With DFT-r2SCAN, we obtain for the (211) surface of LiIn2S4 [Fd-3m] a γ_surf of 0.09 J m⁻².
With DFT-r2SCAN, we obtain for Cu4Zn3Al [R-3m] a formation energy per atom of -0.15 eV atom⁻¹.
With DFT-r2SCAN, we obtain for SrCeHf2O7 [Imma] a shear modulus G of 93 GPa and a Young's modulus E of 236 GPa.
With Boltzmann equation in PET-MAD, on a structure that the potential relaxed and DFT didn't, we obtain for Lu6WO12 [R-3] (temperature: 300) a direction-averaged lattice thermal conductivity at 300 K from the phonon BTE with a machine-learning interatomic potential of 3.94 W/m-K, a largest eigenvalue of the κ_l tensor at 300 K (MLIP + BTE) of 5.08 W/m-K, a MLIP-BTE phonon thermal conductivity at 300 K, minimised over all directions of 3.38 W/m-K, a ratio of largest to smallest principal lattice thermal conductivity at 300 K from the phonon Boltzmann equation with a machine-learnt potential of 1.50, a mean phonon thermal conductivity κ_ph at 300 K for isotopically pure material (Boltzmann transport, machine-learned force field) of 3.94 W/m-K and a mean frequency-normalised phonon linewidth at 300 K from MLIP-based Boltzmann transport of 2.40 %.